Computed values

compound; symmetry; system; observed; theory; remark; reciprocal of the direction-averaged inverse hole effective mass [m₀]
cubic SrTiO3; Pm-3m; -; -; GLLB-SC; doubtful; 1.955
Ag2FBr; P4/nmm; -; -; PBE+D3; -; 0.885
Sn3SiO8; No. 10; -; -; PBE; -; 1.675
ZnMg2O3; No. 12; -; -; PBEsol; -; 1.348
MgCdZnS3; P3m1; -; -; PBE; -; 0.468
BiLiO2; No. 99; -; -; LDA; doubtful; 0.720
SnGeC14; P-4m2; -; -; TPSS; -; 0.369
Sc4ZnCdO8; No. 216; pressurized to 20 GPa; -; r²SCAN; -; 0.972
MgGeO2; No. 99; pressurized to 6 GPa; -; PBE; -; 0.653
ZnNaCO3F; No. 187; pressurized to 4 GPa; -; PBE; doubtful; 2.401
MoZrLi2O6; No. 146; -; -; PBEsol; doubtful; 2.816
ZnMg3S2Se2; No. 139; +2.25% [100] uniaxial strain, lateral dimensions fixed; -; PBE; doubtful: the gap is so narrow that the bands may be inverted; 0.430
ZnCdGe2O6; No. 146; -; -; PBEsol; doubtful; 2.418
Rb2Te; No. 194; pressurized to 6 GPa; -; SCAN; -; 0.398
TiO2(B); -; -; TiO2 (anatase, I41/amd): hole mass 0.8 m_e; optB88-vdW; -; 3.661
LaHfNO2; Pmma; on the lattice of LaTiNO2; -; r²SCAN; -; 0.568